1. AgBC4N4 (P-43m), Ca substituting for Ag, 1 in 4: r2SCAN cell spin magnetic moment 1 μ_B, maximum spin magnetic moment on a single atom 0.055 μ_B
2. wurtzite ZnSe (P63mc), substitutional Re on the Zn site, 1 in 24: r2SCAN cell spin magnetic moment 0.994 μ_B, maximum spin magnetic moment on a single atom 0.508 μ_B
3. FePd2Ni5 intermetallic (Pbam), neutral missing Fe atom, 32-atom cell: PBEsol (remark: doubtful) cell spin magnetic moment 24.53 μ_B
4. hafnium zirconium vanadium sulfide (HfZrVS6), substitutional Ta on the vanadium site in a sheet, 1 in 4: MGGAC cell spin magnetic moment 4 μ_B, maximum spin magnetic moment on a single atom 1.336 μ_B
5. double perovskite UMgBa2O6, neutral H interstitial defect, 40-atom cell: PBEsol cell spin magnetic moment 1 μ_B, maximum spin magnetic moment on a single atom 0.339 μ_B
6. eldfellite (FeNaS2O8), substitutional Ru on the Fe site, 1 in 4: r²SCAN+rVV10 (remark: not the ground state) cell spin magnetic moment 16 μ_B, maximum spin magnetic moment on a single atom 4.064 μ_B
7. BiSbSeTe2, substitutional Br on the Te site (next to 3 Bi) in a sheet, 12.5% Br: HSE12s (remark: doubtful) cell spin magnetic moment 0.500 μ_B, maximum spin magnetic moment on a single atom 0.049 μ_B
8. RaSr2S3 (P-3m1), neutral S vacancy (next to 6 Sr), 24-atom cell: r²SCAN+D3(BJ) cell spin magnetic moment 0.000 μ_B, maximum spin magnetic moment on a single atom 0.000 μ_B